DFT results

[MS1] MnFe2Al3 (space group Cmmm): calculated band gap = 0.00 eV
[CAM-B3LYP] CdSnSe2 (space group No. 115): calculated band gap = 3.08 eV
[HSE06] WTa2Si2 (space group No. 127): calculated band gap = 0.00 eV
[HSE12s] NiPdGe (space group No. 129), ε_biax = +1.5% in the (110) plane, all other strains zero: calculated band gap = 0.00 eV